First-principles data

formula & symmetry & theory & E_form [eV atom⁻¹] & measured \\
\hline
ZrS2 & Pca21, #29 & GGA-PBEsol & -1.55 & ZrS2 (P-3m1): formation enthalpy -135.3 kcal/mol, or -1.956 eV/atom (298 K) \\